DFT results

a short-circuited IrO2(100)/Hf0.5Zr0.5O2(001)/IrO2(100) capacitor with a polar Pca2_1 film and O-terminated electrodes (10 cation planes thick, ordered alloy, rutile IrO2 strained to fit the film, abrupt single-domain model, polarization counted from cubic fluorite, at the interface that the polarization points toward) was studied in r²SCAN+rVV10 (remark: not checked against measurements; the film became distorted at an interface; the film reconstructed here), where its areal density of contacts between oxygen in the film and iridium in the electrode equals 7.6 per nm², its d_min(O_film–Ir_electrode) equals 1.90 Å, its mean contact distance d(O_film–Ir_electrode) equals 2.02 Å, its areal density of contacts between hafnium in the film and oxygen in the electrode equals 5.0 per nm², its d_min(Hf_film–O_electrode) equals 2.03 Å and its mean contact distance d(Hf_film–O_electrode) equals 2.12 Å.